gaseous ZrF4 by PBE0-D3(BJ) -> dipole moment μ 0.01 D, energy of the highest occupied molecular orbital (HOMO) -12.21 eV, calculated HOMO–LUMO energy gap 10.99 eV, zero-point correction 21.3 kJ mol⁻¹, standard molar entropy at 298 K 322 J/(mol K)
the gas-phase reaction SiFI3 → SiFI + I2 by transition-state theory on r2SCAN-D4//PBE0-D3(BJ) with Lindemann falloff (remark: the same calculation in ωB97M-V missed its lab check on main-group rates; the saddle lies below the separated products) -> log10 of the pressure-dependent rate constant in s⁻¹ at 300 °C and 100 Pa of N2 -12.1
clean Au(111), ordered monolayer of the phosphonic acid C12H27O3P (R-PO(OH)2 → RPO3* + H2, R = dodecyl), 3.43 molecules per nm², 1 per cell by optB88-vdW on rev-vdW-DF2 geometries (remark: not checked against measurements; noisy by about 0.05 eV; without the herringbone reconstruction) -> bare-surface work function Φ0 5.49 eV
non-crystalline In–Ga–Zn oxide with [In]:[Ga]:[Zn] = 1:1:2, H atom (neighbours Ga at 1.68 Å (which has 3 O), Zn at 1.92 Å (3 O), In at 2.22 Å (5 O); nearest O at 2.70 and 2.71 Å) at an O vacancy holding one H (charge +1; as H on metal; the missing O was bonded to 1 In, 1 Ga and 2 Zn; nearest metals Zn at 1.9 Å, Ga at 1.9 Å, In at 2.2 Å, Zn at 2.4 Å and In at 3.4 Å) by r²SCAN (remark: such values missed their lab check, which had only other elements; a learned potential made the glass) -> ²H quadrupolar coupling constant (C_Q) 0.050 MHz, electric field gradient asymmetry parameter 0.45
V_O near the a-HfO2/a-InGaZn4O7 interface, 1.0 Å into the amorphous HfO2 from interface 1, total charge +1, reaction: H in the O vacancy → the vacancy + H on a nearby anion by HSE06 + transition-state theory with a kT/h prefactor (remark: one path at one site in one model; not checked against measurements) -> common logarithm of the forward rate coefficient in s⁻¹, with zero-point correction, at 125 °C -2.4, common logarithm of the forward rate coefficient in s⁻¹, with zero-point correction, at 400 °C 4.1
perovskite CaTiO3 with 3 La for Ca and 3 Al for Ti in 8 formula units, one quasi-random cell, stress-free, space group P1, pseudocubic axes a ≤ b ≤ c by PBEsol on r2SCAN+rVV10 geometries (remark: not checked against measurements) -> average titanium Born charge along a 6.37 e, average Born effective charge of Ti along the b axis 6.43 e, mean cc component of the Born effective charge tensor of Ti 5.72 e, average aluminum Born charge along a 3.25 e, average Born effective charge of Al along the b axis 3.24 e, mean cc component of the Born effective charge tensor of Al 3.79 e
gas-phase ion-pair formation e⁻ + MeCN → CH2CN⁺ + H⁻ + e⁻, parent molecule: acetonitrile by PBE0-D3(BJ)//ωB97X-D3(BJ) (remark: not checked against measurements) -> reaction threshold energy from thermochemistry at 0 K 13.71 eV
α-cristobalite SiO2(101) with 4.9 single silanols per nm², band of the O-H stretch of hydrogen-bonded OH bonded to Mo and Si (one mode per cell) at the reacting site after the step Mo(CO)6 → Mo(CO)5* + CO, 1.6 nm² cell by r2SCAN+rVV10 (remark: such values missed their lab check in r2SCAN+rVV10; the product may have lower forms; rough for a hydrogen-bonded group) -> 0→1 transition wavenumber (Morse oscillator estimate) 3311 1/cm
acetic acid adsorbed on Si0.5Ge0.5(100)-(2×1), with one H on each dimer atom, coverage 0.82 per nm², intact by r2SCAN+rVV10 (remark: one random arrangement of the alloy; at best metastable, as a reacted form is lower in r2SCAN+rVV10) -> energy cost of deforming the surface to its adsorbed geometry 0.01 eV, E(adsorbate in adsorbed geometry) − E(relaxed free adsorbate) 0.01 eV, adsorbate-surface interaction energy relative to the deformed fragments -0.40 eV, non-local van der Waals contribution to the adsorption energy -0.21 eV
isolated slab with 4 metal-atom layers built from bulk P42/nmc HfO2 in the (100) orientation, indexed on a 3.6 × 3.6 × 5.2 Å cell, bare by r2SCAN+rVV10 (remark: not checked against measurements; the film left that phase as it relaxed, and what it became depends on the search; the k-mesh can miss a band edge) -> average ionization potential of the two surfaces 6.06 eV, electron affinity averaged over both surfaces 1.84 eV, calculated band gap (counting any surface states) 4.22 eV
an isolated pair of neutral Cl and Pd atoms, lowest electronic state found, the interaction energy over the bare nuclei's repulsion by scalar-relativistic r2SCAN (remark: not checked against measurements) -> Coulomb screening function at an internuclear distance of 0.6 Å 0.0434, Coulomb screening function at an internuclear distance of 0.7 Å 0.0306, Coulomb screening function at an internuclear distance of 0.8 Å 0.0208, Coulomb screening function at an internuclear distance of 0.9 Å 0.0139, Coulomb screening function at an internuclear distance of 1 Å 0.00935, Coulomb screening function at an internuclear distance of 1.1 Å 0.00638
Co(0001) (clean) vs. a-SiO2 (4.1 OH nm⁻²), initial uptake of HfCl4 after the inhibitor butanal (100 Pa; a layer with a one-molecule gap in each cell wherever it stays), precursor at 10 Pa by transition-state theory on r2SCAN+rVV10 (no better than guessing on published processes) (remark: this method missed its lab check on sticking probabilities; first steps on ideal surfaces, not a film's selectivity; one patch of a glass that a learned potential made; the limits are for a further step that takes 1 s or no time; the slab has a lower form; this approach missed its lab check on selectivity; uptake on Co(0001) is rough) -> minimum log10 ratio of the uptake rate on Co(0001) to that on SiO2 at 350 °C -8.4, log10(uptake rate on Co(0001) / uptake rate on SiO2) at 350 °C, upper limit -6.8
rutile TiO2 with 1 Al for Ti and 1 Cl for O in 16 formula units, lowest arrangement found, stress-free, space group Cm by HSE06 on r2SCAN+rVV10 geometries (remark: not checked against measurements; the rutile cell can't hold a distortion that may lower it) -> calculated band gap 3.52 eV
clean Cu(111), C atom (bonded to 2 H, C and I) of intact adsorbed EtI, coverage 1.14 per nm² by RPBE ΔSCF on r2SCAN+rVV10 geometries (remark: its lab check passed, but had no case like this) -> EB(C 1s) (EF = 0, calibrated to one experimental line) 284.31 eV
CH3CCHC(CH2)O adsorbed on Mo(321) by r2SCAN+rVV10//rev-vdW-DF2 (remark: the same calculation in rev-vdW-DF2 missed its lab check) -> ΔEf (vs. CH4(g), H2O(g), H2(g)) 2.92 eV
Be (P63/mmc), cleavage on the (0001) plane, cut between atomic planes 1.78 Å apart by r²SCAN -> tensile stress across the cleavage plane when rigidly opened by 0.15 Å 20.6 GPa, tensile stress across the cleavage plane when rigidly opened by 0.3 Å 32.7 GPa, tensile stress across the cleavage plane when rigidly opened by 0.45 Å 38.8 GPa, tensile stress across the cleavage plane when rigidly opened by 0.49 Å 39.1 GPa, tensile stress across the cleavage plane when rigidly opened by 0.6 Å 36.9 GPa, tensile stress across the cleavage plane when rigidly opened by 0.8 Å 27.2 GPa
interstitial O in amorphous In-Ga-Zn oxide (In:Ga:Zn = 2:1:1), mean over sites by HSE06 (relaxed in HSE06) (remark: a learned potential made the glass; not checked against measurements, and a related check on crystals missed; the RPA puts such levels lower in energy) -> transition level ε(0/2−) measured down from the CBM 0.88 eV
reaction Mo((CH3)3CN)2(N(CH3)2)* → Mo((CH3)3CN)(N(CH3)2)* + (CH3)3CN* on Mo/N-terminated β-Mo2N(001) by r2SCAN+rVV10//rev-vdW-DF2 (remark: this method puts whole depositions too far uphill; the program warned about an electronic state) -> ΔE of reaction with adsorbates at infinite separation 0.09 eV
H-covered Si(001)-2×1, reaction GeH2(g) + H* → GeH3* (insertion in a surface bond) at a surface Si atom, 2.36 nm² cell by ωB97M-V//r2SCAN+rVV10 (remark: not checked against measurements) -> adsorption energy before reaction, E(adsorbed) − E(separated) -0.88 eV, energy of the product relative to the separated reactants -2.01 eV
product complex of the gas-phase abstraction MoH2Cp2 + O → MoHCp2 + OH, triplet by ωB97M-V//ωB97X-D3(BJ) (remark: not checked against measurements) -> enthalpy relative to the separated reactants at 298 K -358.2 kJ mol⁻¹
tetragonal P42/nmc ZrO2 with Sr substituting 6.25% of the cation sites and charge-compensating vacancies on 3.12% of the O sites, clamped to the polar phase's (001) plane at 0% biaxial strain, in its own lowest orientation, one quasi-random Zr30Sr2O62 cell by LDA (remark: the same calculation in r2SCAN+rVV10 missed its lab check) -> average low-frequency dielectric constant at constant strain 54.5, strain-clamped static relative permittivity normal to the film, fourfold axis perpendicular to the film normal 84.6, minimum principal value of the static relative permittivity tensor at fixed strain 24.2, second-largest principal static permittivity at constant strain 42.8, greatest principal value of the static relative permittivity tensor at zero strain change 96.6
cyclo[C(CH2)CHCHCHCH] surface species on iridium (211) by detailed balance with unit sticking on optB88-vdW//rev-vdW-DF2 (remark: the same calculation in rev-vdW-DF2 missed its lab check on binding energies) -> log₁₀ of the desorption rate coefficient in s⁻¹ at 200 °C -21.6, log₁₀ of the desorption rate coefficient in s⁻¹ at 300 °C -14.5, log₁₀ of the desorption rate coefficient in s⁻¹ at 400 °C -9.6
beta-silicon nitride (P6_3/m, no. 176), Cr_i diffusion, path: the lowest for long-range travel along one line, charge +1 by HSE06 (remark: not checked against measurements) -> diffusion barrier 0.11 eV, volume of migration, defined as +∂Em/∂p 0.1 Å³
near-interface Si dangling bond with three N back-bonds at Si3N4 on both polar faces of GaN, 5.1 Å into the amorphous Si3N4 from interface 2, the N face, (000-1), of GaN against Si3N4, total charge 0, reaction: Si-H → bare Si + H on a nearby anion by r2SCAN + harmonic transition-state theory (remark: one path at one site in one model; only H's modes are counted; no tunnelling; not checked against measurements) -> forward-rate isotope ratio, H over D, at T = 125 °C 2.0, forward-rate isotope ratio, H over D, at T = 400 °C 1.7, kH/kD for the reverse reaction at 125 °C 3.9, kH/kD for the reverse reaction at 400 °C 2.4
O vacancy near the interface of nitrided SiO2 on Si(001), 0.2 Å into the amorphous SiO2 from interface 1, total charge 0, reaction: Si-Si + H2 → Si-H + H-Si by HSE06 (remark: one path at one site in one model; an end point may not be fully relaxed; more than one step, with one saddle converged; not checked against measurements) -> ETS relative to neutral site + H2(g) 2.18 eV
hydroxylated m-ZrO2(-111) surface (4.5 bridging OH/nm²), reaction [C4H9S]* + MoCl5 → Cl* + [C4H9S]MoCl4 at a full inhibitor layer of butanethiol (bound by BuSH + OH* → C4H9S* + H2O; 3.0 per nm²), less one molecule per cell,, 1.33 nm² cell by rev-vdW-DF2//r2SCAN+rVV10 (remark: not checked against measurements; in the adsorbed product the ligand only bridges to the surface) -> ΔE_rxn (separated reactants → adsorbed products) -1.95 eV
ordered Hf0.5Zr0.5O2 (Pc, no. 7), C replacing O (CO), polar orthorhombic phase, Hf and Zr in alternate (001) planes, charge +1, spin 1/2, on the O site with 2 Hf and 2 Zr at a mean 2.19 Å, about C1 symmetry, nucleus: O with 2 Zr at 2.04 to 2.18 Å and 1 Hf at 2.10 Å, 2.72 Å from the atom with the most spin by HSE06 (remark: this charge is never the stable one) -> ¹⁷O hyperfine coupling (Axx + Ayy + Azz)/3 -10.4 MHz, anisotropic ¹⁷O hyperfine coupling constant b (A∥ = a + 2b) -4.99 MHz, CQ(¹⁷O) 1.49 MHz, asymmetry parameter η 0.39, N↑ − N↓ in the atom's Voronoi cell 0.034 electrons, spin-up minus spin-down s occupation in the atom's PAW sphere 0.001 electrons
(111) SrTiO3/LaAlO3 perovskite SL, 3 and 1 cation planes in turn, stress-free, space group P1, pseudocubic axes a ≤ b ≤ c, single domain at 0 K and fixed strain by LDA (remark: the same calculation in r2SCAN+rVV10 missed its lab check; the cell is polar, so this may be a frozen ferroelectric's response; omits the quantum motion that keeps real SrTiO3 non-polar) -> secant permittivity along the layer normal between ±1 MV/cm 64.1, polarization induced by 1 MV/cm (normal to the layers, in the stiffer sense) 5.55 μC/cm², energy density stored at 1 MV/cm (normal to the layers, in the stiffer sense) 2.76 J/cm³, polarization induced by 1 MV/cm (normal to the layers, in the softer sense) 5.63 μC/cm², energy density stored at 1 MV/cm (normal to the layers, in the softer sense) 2.82 J/cm³
gaseous Mg(thd)2⁻, doublet, anion of: bis(2,2,6,6-tetramethyl-3,5-heptanedionato)magnesium by ωB97X-D3(BJ) -> distance from the Mg centre to the nearest ligand O atom 1.900 Å, longest Mg(center)–O(ligand) distance 2.001 Å, smallest O–Mg–O valence angle 88 °, largest O–Mg–O bond angle 117 °
Y substituting for Al at the (01-12) twin boundary in corundum Al2O3, charge 0, one solute atom per 0.98 nm² by DD-PBE0 (remark: not checked against measurements) -> Rice-Wang embrittlement energy per solute atom, signed negative for embrittlers and positive for cohesion enhancers, solute at its lowest-energy site on either fracture surface -1.25 eV
non-crystalline In-Ga oxide of metal composition In:Ga = 2:1, In atom (bonded to 6 O; 3.98 Å from the defect) at an O vacancy holding one H (charge +1; as H on metal; the missing O was bonded to 1 In and 2 Ga; nearest metals Ga at 2.1 Å, Ga at 2.5 Å, In at 3.1 Å, Ga at 3.2 Å and Ga at 3.6 Å) by LAK on r2SCAN geometries (remark: such values missed their lab check, which had only other elements; a learned potential made the glass) -> nuclear quadrupole interaction constant C_Q(¹¹⁵In) 122 MHz
rearrangement of Ti(NH)F2* into Ti(HF)NF* on the N/Ti termination of TiN(100) by RPBE//rev-vdW-DF2 -> activation energy from the adsorbed reactant 2.84 eV